DFT results

K4CdP2 (R-3m)
functional: DFT (LDA)
formation energy: -0.38 eV/atom

LiMgHgSb (F-43m)
functional: DFT-PBEsol
remark: doubtful: the gap is so narrow that the bands may be inverted
hole mass (harmonic mean over directions): 0.074 m_e

aluminum nitride (Fm-3m)
functional: WC
computed band gap: 4.65 eV
measured: AlN (adamantine, P63mc): band gap 6.2 eV (300 K)

AgHg2InSe3S (Cm)
functional: PET-OMat-S (machine-learned potential)
volume: 29.0 Å³/atom

NbWCuAl3 (R3m)
functional: hybrid DFT (HSE06)
volume: 14.4 Å³/atom

double perovskite Ba2CdWO6 (Fm-3m)
functional: PET-OMat-S (machine-learned potential)
lowest optical phonon at the zone centre (negative if imaginary): -83.37 cm⁻¹

Ga4NP2As (Amm2)
functional: DFT (r2SCAN)
formation energy: -0.32 eV/atom

Ca2AlNO2 (Cmc21)
functional: hybrid DFT (HSE06)
electron effective mass: 0.37 m_e

Lu4N2S2Se (C2/m)
functional: r2SCAN+SOC
computed band gap: 1.74 eV

MgCd2ZnSe4 (Amm2)
functional: DFT-PBEsol
lowest optical phonon at the zone centre (negative if imaginary): 35.07 cm⁻¹

W2VMoC4 (R3m)
functional: DFT-PBEsol
volume: 9.9 Å³/atom

ordered Cr3Al0.5Ga0.5N (Fm-3m)
functional: rMS-RPBEl
formation energy: -0.08 eV/atom